Ce₄FeCo₃Si₄(001) (P4̄2m, No. 111); RPBE; RPBE molecular adsorption energy of N₂ -0.61 eV
Fe₁₅Co₁₂Cu₂Ga₃(001) (P4/mmm, No. 123); RPBE; RPBE molecular adsorption energy of N₂ -0.31 eV
Sc2CoNi2Si (Cmcm), (001) surface; RPBE; RPBE molecular adsorption energy of N₂ -0.71 eV
Lu₆Y₆Ni₂CuGa₃Ge₆(001) (P2₁/m, No. 11); RPBE; RPBE molecular adsorption energy of N₂ -1.32 eV
BaPdSi(110) (P2₁3, No. 198); RPBE; RPBE molecular adsorption energy of N₂ -0.09 eV
Ta₂ReB₂(001) (Pmmn, No. 59); RPBE; RPBE molecular adsorption energy of N₂ -1.46 eV
La₂Ni₃(010) (Cmcm, No. 63); RPBE; RPBE molecular adsorption energy of N₂ -1.15 eV
La₂In₃Bi₃(112) (Pmmm, No. 47); RPBE; RPBE molecular adsorption energy of N₂ -0.14 eV
YRh₂(101̄0) (P6₃/mmc, No. 194); RPBE; RPBE molecular adsorption energy of N₂ -0.91 eV
Y₂Ni₃Ga(202̄5) (R3̄m, No. 166); RPBE; RPBE molecular adsorption energy of N₂ -1.13 eV
VMnP(001) (P4/nmm, No. 129); RPBE; RPBE molecular adsorption energy of N₂ -0.69 eV
Sr₃Rh₂(0001) (R3̄, No. 148); RPBE; RPBE molecular adsorption energy of N₂ -1.22 eV
half-Heusler ZrRuTe(110); RPBE; RPBE molecular adsorption energy of N₂ -0.71 eV
Sc2Co3Ga (R-3m), (0001) surface; RPBE; RPBE molecular adsorption energy of N₂ -1.13 eV
Mo₃Fe₃SiP₂(112̄1) (P6̄2m, No. 189); RPBE; RPBE molecular adsorption energy of N₂ -0.49 eV
TaFeP (Pnma), (210) surface; RPBE; RPBE molecular adsorption energy of N₂ -0.49 eV